Simulation summary

[WC] D022-Ga3Ti(100) surface [#139], 7.5 Å slab: D(E) averaged from about 0.2 eV below to about 0.2 eV above E_F = 0.728 states/eV per atom